The etch step (*Si)3SiH + NH3(g) → (*Si)2SiH(NH2) + *SiH (NH3 breaking the Si-Si back bond) on Si(111) with a full layer of H, one on each top Si atom (cell area 1.15 nm²) was studied in transition-state theory on HSE06-D3(BJ)//r²SCAN+rVV10 (remark: r2SCAN+rVV10 missed its lab check on barriers), where its log10(rate/s⁻¹) per free site, from the gas at 1 Torr and 25 °C equals -25.4, its log10(rate/s⁻¹) per free site, from the gas at 1 Torr and 250 °C equals -13.5, its log10(rate/s⁻¹) per free site, from the gas at 1 Torr and 600 °C equals -7.0 and its log10 k (k in s⁻¹) at 25 °C, starting from the adsorbed state equals -18.6. The reaction O-MoOCl3* + H2O → O-MoOCl2(OH)* + HCl (co-reactant's ligand exchange; following O-H* + MoOCl4 → O-MoOCl3* + HCl; the grafted Mo is bonded to one O of the surface) on hydroxylated α-cristobalite SiO2(101) with 4.9 single silanols per nm² (surface supercell of 1.63 nm²) was studied in transition-state theory on rev-vdW-DF2//r²SCAN+rVV10 (remark: r2SCAN+rVV10 missed its lab check on barriers; the products lie above the transition state), where its log10(rate/s⁻¹) per free site from the gas at 1 Torr, 300 °C equals 4.6, its log10(rate/s⁻¹) per free site from the gas at 1 Torr, 400 °C equals 4.1, its log10 k (s⁻¹) for barrier crossing from the adsorbed state, 100 °C equals 7.3, its log10 k (s⁻¹) for barrier crossing from the adsorbed state, 200 °C equals 8.3, its log10 k (s⁻¹) for barrier crossing from the adsorbed state, 300 °C equals 8.9 and its log10 k (s⁻¹) for barrier crossing from the adsorbed state, 400 °C equals 9.4. Within transition-state theory on rev-vdW-DF2//r²SCAN+rVV10, the reaction SiHCl3(g) → SiCl3* + H* (dissociative adsorption; SiCl3 goes to the Si atom and H to the Ge atom) at the two atoms of one dimer (bare Si and bare Ge) on Si(001)-(2×1):H surface, apart from the reacting sites (surface supercell of 2.36 nm²) (remark: r2SCAN+rVV10 missed its lab check on barriers) is found to have a log10(rate/s⁻¹) per free site from the gas at 1 Torr, 400 °C of -1.4, a log10(rate/s⁻¹) per free site from the gas at 1 Torr, 600 °C of -0.8, a log10(rate/s⁻¹) per free site from the gas at 1 Torr, 800 °C of -0.3, a log10(rate/s⁻¹) per free site from the gas at 1 Torr, 1000 °C of 0.0, a log10 k (s⁻¹) for barrier crossing from the adsorbed state, 400 °C of 7.0 and a log10 k (s⁻¹) for barrier crossing from the adsorbed state, 600 °C of 8.1. The etch step (*Ge)2(*GeCl)GeCl + HF(g) → (*Ge)2(*GeCl)GeF + HCl(g) (HF replacing Cl) on (2×1) Ge(100) with one chlorine atom chemisorbed on each atom of the surface dimers (in-plane cell area of 1.28 nm²) was studied in transition-state theory on HSE06-D3(BJ)//r²SCAN+rVV10 (remark: r2SCAN+rVV10 missed its lab check on barriers), where its log10(r/s⁻¹) for barrier crossing per vacant site from the gas at 1 Torr and 25 °C equals -11.5, its log10(r/s⁻¹) for barrier crossing per vacant site from the gas at 1 Torr and 250 °C equals -5.4, its log10(r/s⁻¹) for barrier crossing per vacant site from the gas at 1 Torr and 600 °C equals -2.1, its log₁₀ of the surface reaction rate constant k (s⁻¹) from the adsorbed state at 25 °C equals -4.9 and its log₁₀ of the surface reaction rate constant k (s⁻¹) from the adsorbed state at 250 °C equals 2.6.